Calculated properties

GaH2⁺ formation from gas-phase GaH2I (e⁻ + GaH2I → GaH2⁺ + I + 2e⁻) by B2GP-PLYP-D3(BJ)//ωB97X-D3(BJ) (remark: not checked against measurements) -> 0 K thermochemical limit for the reaction 10.27 eV
Mn in place of one Mo atom in the top plane of the stepped Mo(321) surface by rev-vdW-DF2 (remark: this method missed its lab check on pure metals) -> substitutional formation energy referenced to a free Mn atom and solid Mo -4.00 eV
the reaction CH2OH* → CH2* + OH* on Ru(0001) by r²SCAN+rVV10//rev-vdW-DF2 (remark: the same calculation in rev-vdW-DF2 missed its lab check) -> activation energy from the adsorbed reactant 0.59 eV
pseudomorphic Fe on bare ZrN(100) by DFT-PBEsol (remark: the same calculation in r2SCAN+rVV10 missed its lab check on wetting) -> ΔE per atom for adding monolayer 1 from unstrained bulk metal (< 0 for wetting) 1.58 eV, energy per atom to add ML 2, referenced to strain-free bulk metal -0.39 eV, energy per atom to add ML 3, referenced to strain-free bulk metal 0.39 eV, change in surface free energy from the first ML at 0 K, with the metal chemical potential set to the bulk metal 2.42 J m-2, E_b(1 ML) = (E_slab + N E_atom − E_ML/slab)/N 4.07 eV
S + As system (two neutral atoms in free space), lowest-lying electronic state obtained by scalar-relativistic r²SCAN -> highest occupied molecular orbital (HOMO) energy at r = 1.8 Å -4.28 eV, highest occupied molecular orbital (HOMO) energy at r = 2 Å -4.81 eV
low-density a-InGaZnO4 model with ρ = 5.53 g·cm⁻³, O vacancy (charge +1; the missing O was bonded to 2 In and 1 Ga; nearest metals In at 2.0 Å, Ga at 2.0 Å, In at 2.7 Å, Ga at 2.9 Å and Zn at 3.3 Å) by HSE06 on r²SCAN geometries (remark: not checked against measurements; a learned potential made the glass; this form is never the stable one in HSE06) -> square root of the second central moment of the full EPR spectrum due to In, Ga and H hyperfine interactions 166.8 mT, residual In, Ga and H hyperfine-induced ESR width without the dominant nucleus (SD of the full spectrum about its centre) 36.3 mT, spin participation ratio (as a fraction of a cell of about 170 atoms) 0.046
clean monoclinic HfO2(001) surface, O atom (bonded to C, and to Hf of the surface) of intact adsorbed acetic acid, 0.95 nm⁻² coverage by r²SCAN ΔSCF on r²SCAN+rVV10 geometries (remark: its lab check passed, but had no case like this; the surface is metastable, as it has a lower form; at best metastable, as a reacted form is lower; a bond of the surface opens) -> O 1s XPS binding energy referred to the vacuum level of the surface before adsorption and calibrated to a single measured peak 537.28 eV, O 1s CLS relative to the substrate component 1.23 eV, initial-state O 1s chemical shift referenced to the substrate signal 0.36 eV, core-hole screening contribution to the O 1s BE shift relative to the substrate signal 0.87 eV
amorphous In-Ga-Zn oxide (In:Ga:Zn = 5:1:3), O atom (bonded to 2 In and 1 Ga; 3.47 Å from the defect) at an O vacancy (charge 0; the missing O was bonded to 2 In, 1 Ga and 1 Zn; nearest metals In at 1.6 Å, In at 2.0 Å, Zn at 2.5 Å, Ga at 2.8 Å and Zn at 3.6 Å) by HSE06 on r²SCAN geometries (remark: such values missed their lab check; a learned potential made the glass) -> C_Q(¹⁷O) 5.43 MHz